Simulation summary

A zinc vacancy defect (v<sub>Zn</sub>) in tetragonal BeZn<sub>3</sub>Se<sub>4</sub> (space group I-42m) (site 2a at 0 0 0) was studied in r2SCAN with HSE06 band edges, where its zero phonon line (electron capture at charge -1) equals 1.87 eV, its relaxation energy (electron capture at charge -1) equals 0.35 eV, its mean phonon energy (electron capture at charge -1) equals 35 meV, its lower bound on the Huang Rhys factor (electron capture at charge -1) equals 10.0, its classical barrier to nonradiative capture (electron capture at charge -1) equals 1.66 eV and its emission peak if radiative (electron capture at charge -1) equals 1.52 eV.
N on O's site in Sr7Hf(BO3)6 (space group R-3) (site 18f at 0.04 0.16 0.38, in the growth that favours it most) was studied in r2SCAN with HSE06 band edges, where its formation energy with Fermi level in mid gap equals 1.75 eV.
Interstitial H in Ba3Al4O9 (space group P-1) (in the growth that favours it most) was studied in r2SCAN with HSE06 band edges, where its formation energy with Fermi level in mid gap equals 0.75 eV.
Within DFT (r2SCAN), the (101) surface of YPt2B2C (space group I4/mmm) (ending in Pt over B) is found to have a work function of 4.99 eV.
Within hybrid DFT (HSE06), Ag<sub>i</sub> diffusion in zinc-blende ZnS (q=+1) is found to have a migration barrier (in all three dimensions) of 0.29 eV.
Within r2SCAN with HSE06 band edges, a nitrogen-for-oxygen substitution (N<sub>O</sub>) in rhombohedral Nb<sub>3</sub>TaLi<sub>4</sub>O<sub>12</sub> (space group R3) (site 9b at 0.01 0.38 0.97) is found to have an emission width at 300 K (electron capture at charge 0) of 0.72 eV.
Within r2SCAN with HSE06 band edges, an interstitial hydrogen atom (H<sub>i</sub>) in LiNbO3-type zinc metastannate (space group R3c) (in the growth that favours it most) is found to have a formation energy with Fermi level at valence band top (charge +1) of -1.94 eV and a formation energy with Fermi level at valence band top (charge 0) of 1.19 eV.
The silicon–chlorine complex (Si<sub>Ga</sub>–Cl<sub>O</sub>) in monoclinic gallium oxide was studied in hybrid DFT (HSE06), where its binding energy (positive if they attract) (Cl_O(+1) + Si_Ga(+1) → Cl_O–Si_Ga(+2)) equals -1.16 eV.
The (10-10) surface of trigonal Ga<sub>2</sub>Pd<sub>2</sub>MgSc (space group P-3m1) (outermost layer PdGa, subsurface ScMg) was studied in DFT (r2SCAN), where its surface energy equals 1.63 J/m².
Within hybrid DFT (HSE06), a niobium-for-hafnium substitution (Nb<sub>Hf</sub>) in tetragonal hafnium germanate (HfGeO<sub>4</sub>) (space group I4<sub>1</sub>/a) is found to have a transition level above valence band (+1/0) of 3.35 eV, a transition level below conduction band (+1/0) of 2.90 eV, a transition level above valence band (0/-1) of 4.98 eV and a transition level below conduction band (0/-1) of 1.26 eV.
A nitrogen-for-oxygen substitution (N<sub>O</sub>) in tetragonal Al<sub>7</sub>Sr<sub>6</sub>O<sub>16</sub>F (space group I-42d) (site 16e at 0.04 0.2 0.73) was studied in r2SCAN with HSE06 band edges, where its transition level above valence band (+1/0) equals 1.25 eV, its transition level below conduction band (+1/0) equals 4.01 eV, its transition level above valence band (0/-1) equals 2.75 eV and its transition level below conduction band (0/-1) equals 2.51 eV.
Within r2SCAN+rVV10 with HSE06 band edges, a silicon-for-arsenic substitution (Si<sub>As</sub>) in tetragonal BaGe<sub>2</sub>As<sub>2</sub> (space group P4<sub>2</sub>mc) (in the growth that favours it most) is found to have a formation energy with Fermi level in mid gap of 1.34 eV.